Calculated properties

orthorhombic Pd₅V(0 1 0) surface (Cmmm), thickness t = 11.4 Å / HISS (remark: doubtful: it includes the strain energy of another functional's geometry) / surface energy γ 1.29 J/m^2
rhombohedral Ni₂PdCo₂ (R3m) / DFT (r2SCAN) (remark: doubtful: it includes the strain energy of another functional's geometry) / formation energy per atom 0.08 eV atom⁻¹
Rh3Sn7 (Im-3m), neutral Rh-on-Sn antisite (7-fold site), 40-atom cell, Rh-rich / hybrid DFT (HSE06) (remark: doubtful: it includes the strain energy of another functional's geometry) / formation energy -0.83 eV
monoclinic Ga₃InN₃As(0 1 0) surface (Cm), thickness t = 3.5 Å / optB88-vdW (remark: doubtful: it includes the strain energy of another functional's geometry) / surface energy γ 0.49 J/m^2
hexagonal SbSeCl (P6₃mc), 2D slab, 1 layer thick / HSE06+D3 / ⟨d_NN⟩ 2.791 Å / thickness t measured between outermost atomic centres 3.213 Å / lattice parameter a 3.979 Å
trigonal PbNaCsF₆ (P312), neutral F self-interstitial, relative to the pure elements, supercell of 27 atoms / AM05 (remark: doubtful: it includes the strain energy of another functional's geometry) / formation energy 0.43 eV
PtSnO₄, neutral Sn-site vacancy in a sheet, 36-atom supercell / hybrid DFT (HSE06) (remark: doubtful: two programs disagree under PBEsol) / calculated width of the largest electronic gap close to E_F 1.303 eV / net spin magnetization integrated over the cell 4 Bohr magnetons / maximum site-projected spin moment 0.462 Bohr magnetons
ZrIrSi, (100) film, about 13 Å thick, with Pb for the outermost Si / hybrid DFT (HSE06) / work function φ 4.25 eV